{"formula": "hydroxylated hexagonal La2O3(0001), with 10.0 OH per nm²", "case": "reaction [C6H5N]H* + Hf(NMe2)4 → [C6H5N]Hf(NMe2)3* + HNMe2 (Hf(NMe2)4 = tetrakis(dimethylamido)hafnium) at a full inhibitor layer of aniline (bound by aniline + OH* → C6H6N* + H2O; 3.3 per nm²), less one molecule per cell,, 1.20 nm² cell", "xc": "r2SCAN+rVV10", "remark": "the slab has a lower form; the surface has many forms, and lower ones may exist", "Bader atomic charge of the H atom taking part in the reaction, at the transition state [e]": 0.46, "Bader atomic charge of the Hf atom taking part in the reaction, at the transition state [e]": 2.46}
{"formula": "amorphous Al2O3 with 7.2 OH per nm²", "case": "reaction O-H* + Hf(OiPr)4 → O-Hf(OiPr)3* + iPrOH (Hf(OiPr)4 = tetraisopropoxohafnium), 2.22 nm² cell", "xc": "r2SCAN+rVV10", "remark": "one patch of a glass that a learned potential made; the slab has a lower form", "Bader atomic charge of the H atom taking part in the reaction, at the transition state [e]": 0.63, "Bader atomic charge of the Hf atom taking part in the reaction, at the transition state [e]": 2.67}
{"formula": "amorphous InGaZnO4 surface bearing 6.9 OH groups per nm²", "case": "reaction O-H* + Hf(OtBu)4 → O-Hf(OtBu)3* + tBuOH (Hf(OtBu)4 = tetrakis(tert-butoxo)hafnium), lateral cell area: 2.33 nm²", "xc": "r2SCAN+rVV10", "remark": "one patch of a glass that a learned potential made; the slab has a lower form", "Bader atomic charge of the H atom taking part in the reaction, at the transition state [e]": 0.63, "Bader atomic charge of the Hf atom taking part in the reaction, at the transition state [e]": 2.70}
{"formula": "a-MoO3 surface (4.1 OH nm⁻²) representing the native oxide of molybdenum", "case": "reaction O-H* + MoO2Cl2 → O-MoO2Cl* + HCl at a full inhibitor layer of bis(dimethylamino)dimethylsilane (bound by SiMe2(NMe2)2 + H* → SiC4H12N* + C2H7N; 2.0 per nm²), less one molecule per cell,, lateral cell area: 1.46 nm²", "xc": "r2SCAN+rVV10", "remark": "one patch of a glass that a learned potential made", "Bader atomic charge of the H atom taking part in the reaction, at the transition state [e]": 0.49, "Bader atomic charge of the Mo atom taking part in the reaction, at the transition state [e]": 2.57, "Bader atomic charge of the Cl atom taking part in the reaction, at the transition state [e]": -0.48}
{"formula": "disordered RuO2 layer on Ru(0001), with 3.8 OH per nm² (a model of ruthenium's native oxide)", "case": "reaction O-H* + MoO2Br2 → O-MoOBr2(OH)*, lateral cell area: 1.57 nm²", "xc": "r2SCAN+rVV10", "remark": "a structure isn't fully relaxed; one patch of a glass that a learned potential made; other bonds change too", "Bader atomic charge of the H atom taking part in the reaction, at the transition state [e]": 0.65, "Bader atomic charge of the Mo atom taking part in the reaction, at the transition state [e]": 2.50}
{"formula": "hydroxylated monoclinic ZrO2(-111) facet bearing 4.5 bridging OH groups per square nanometer", "case": "reaction O-H* + Zr(NMe2)4 → O-Zr(NMe2)3* + HNMe2 (Zr(NMe2)4 = tetrakis(dimethylamido)zirconium) at a full inhibitor layer of butanethiol (bound by BuSH + OH* → C4H9S* + H2O; 3.0 per nm²), lateral cell area: 1.33 nm²", "xc": "r2SCAN+rVV10", "remark": "an unconfirmed saddle; other bonds change too", "Bader atomic charge of the H atom taking part in the reaction, at the transition state [e]": 0.58, "Bader atomic charge of the Zr atom taking part in the reaction, at the transition state [e]": 2.36, "Bader atomic charge of the N atom taking part in the reaction, at the transition state [e]": -1.26}
{"formula": "methylated a-SiO2 (SiOCH model) with 2.8 Si-CH3 and 1.4 OH per nm²", "case": "reaction O-H* + Cu(dmap)2 → O-Cu(dmap)* + Hdmap (Cu(dmap)2 = bis(1-dimethylamino-2-propoxo)copper) at a full inhibitor layer of (dimethylamino)trimethylsilane (bound by SiMe3(NMe2) + H* → SiC3H9* + C2H7N; 0.7 per nm²), lateral cell area: 1.45 nm²", "xc": "r2SCAN+rVV10", "remark": "one patch of a glass that a learned potential made; the slab may have a lower form", "Bader atomic charge of the H atom taking part in the reaction, at the transition state [e]": 0.64, "Bader atomic charge of the Cu atom taking part in the reaction, at the transition state [e]": 1.09}
{"formula": "bare (110) face of tungsten", "case": "reaction C9H13O3Si* + H2O → SiPh(OMe)3 + OH* at a full inhibitor layer of trimethoxy(phenyl)silane (bound by SiPh(OMe)3 → SiC9H13O3* + ½ H2; 1.3 per nm²), lateral cell area: 1.48 nm²", "xc": "r2SCAN+rVV10", "remark": "crowded by its periodic images; some of the layer's molecules broke further as it was packed", "Bader atomic charge of the H atom taking part in the reaction, at the transition state [e]": 0.51}
{"formula": "β-Si3N4(0001) with Cl and NH coverages of 6.0 and 6.0 nm⁻²", "case": "reaction N-H* + HfCl4 → N-HfCl3* + HCl, lateral cell area: 1.50 nm²", "xc": "r2SCAN+rVV10", "Bader atomic charge of the H atom taking part in the reaction, at the transition state [e]": 0.37, "Bader atomic charge of the Hf atom taking part in the reaction, at the transition state [e]": 2.43, "Bader atomic charge of the Cl atom taking part in the reaction, at the transition state [e]": -0.38}
{"formula": "amorphous HfO2 with 6.7 OH per nm²", "case": "reaction O-H* + Y(MeCp)3 → O-Y(MeCp)2* + MeCpH (Y(MeCp)3 = tris(methylcyclopentadienyl)yttrium) at a full inhibitor layer of (dimethylamino)trimethylsilane (bound by SiMe3(NMe2) + H* → SiC3H9* + C2H7N; 2.5 per nm²), less one molecule per cell,, 1.19 nm² cell", "xc": "r2SCAN+rVV10", "remark": "one patch of a glass that a learned potential made", "Bader atomic charge of the H atom taking part in the reaction, at the transition state [e]": 0.42, "Bader atomic charge of the Y atom taking part in the reaction, at the transition state [e]": 2.00, "Bader atomic charge of the C atom taking part in the reaction, at the transition state [e]": -0.18}
{"formula": "bare (0001) face of ruthenium", "case": "reaction C4H11O3Si* + H2O → Si(nBu)(OH)3 + OH* at a full inhibitor layer of butyltrihydroxysilane (bound by Si(nBu)(OH)3 → SiC4H11O3* + ½ H2; 5.1 per nm²), lateral cell area: 1.57 nm²", "xc": "r2SCAN+rVV10", "Bader atomic charge of the H atom taking part in the reaction, at the transition state [e]": 0.65}
{"formula": "bare (110) face of molybdenum", "case": "reaction C2H5* → C2H4 + H* at a full inhibitor layer of iodoethane (bound by EtI → C2H5* + I*; 2.6 per nm²), lateral cell area: 1.54 nm²", "xc": "r2SCAN+rVV10", "Bader atomic charge of the H atom taking part in the reaction, at the transition state [e]": -0.22}